Simulation summary

SrPt2Ga (R-3m) by r2SCAN => unscreened Drude plasma energy 4.22 eV, minimum unscreened ħω_p over polarizations 3.15 eV, lowest plasmon energy 12.41 eV, −ε1/ε2 at 633 nm 0.46, αs (opaque sample) 37 %, light transmittance τv of a 10 nm layer 33 %
NaPuAs2O7 (P1) by r²SCAN+U => largest sphere-integrated spin magnetic moment 2.54 μB
monoclinic RhCuBi2O6 (P21/c) by HSE06 => largest absolute integrated magnetization in any Cu atomic sphere 0.72 μB, largest absolute integrated magnetization in any Rh atomic sphere 0.49 μB
hexagonal CoZr6As2 (P-62m) by r2SCAN => number of electrons in occupied 4p states per As atom 3.8, As 4p-band center vs. EF (occupied states) -3.80 eV
ScTiAs (P4/nmm) by r2SCAN => mean Bader charge on scandium atoms 1.44 e, mean Bader charge on titanium atoms 0.64 e, mean Bader charge on arsenic atoms -2.08 e
Sc2HfTe4 (C2/m) by r²SCAN+rVV10 => volume 28 Å3/atom
trigonal RuRhCaO6 (P-31c) by r2SCAN => EFG Vzz (Ca) 0.39 ×10²¹ V/m², asymmetry parameter η of the Ca EFG tensor 0.00, Ca quadrupolar coupling magnitude 0.386 MHz, highest NQR transition frequency for Ca 0.083 MHz, EFG Vzz (Rh) -11.1 ×10²¹ V/m², asymmetry parameter η of the Rh EFG tensor 0.00
orthorhombic GaAu4 (Cmmm) by r2SCAN => intraband plasma frequency 7.43 eV, square root of the mean-square Fermi velocity 10.8 ×10⁵ m/s, ρλ 11.0 ×10⁻¹⁶ Ω m², minimum unscreened plasma frequency 7.10 eV, plasma frequency along the direction where it is highest 7.64 eV, electrical resistivity times electron mean free path (ρ·λ) for transport along the best axis 10.6 ×10⁻¹⁶ Ω m²
monoclinic K2RbCs3F6 (C2/m) by r2SCAN => formation energy per atom -2.9 eV per atom
orthorhombic GaCuPd4 (Cmmm) by r2SCAN => number of electrons in occupied 4d states per Pd atom 9.4, Pd 4d-band center vs. EF (occupied states) -2.73 eV, number of electrons in occupied 3d states per Cu atom 9.7, Cu 3d-band center vs. EF (occupied states) -2.36 eV, number of electrons in occupied 4s states per Ga atom 1.2, Ga 4s-band center vs. EF (occupied states) -7.21 eV
rhombohedral KBBF (R-3c) by r2SCAN => density of states effective mass for electrons 0.59 m_e, electron effective density of states (Nc) at 300 K 1.1e+19 cm^-3, energy separation to the next conduction band 1.01 eV, effective mass of a hole (m*h) 3.3 m_e, density of states effective mass of holes 6.4 m_e, effective density of states in the valence band at 300 K 4.1e+20 cm^-3
monoclinic Th2K3RbTe6 (C2/m) by r²SCAN+rVV10 => mean Bader charge on rubidium atoms 0.76 e, mean Bader charge on potassium atoms 0.80 e, mean Bader charge on thorium atoms 2.06 e, mean Bader charge on tellurium atoms -1.21 e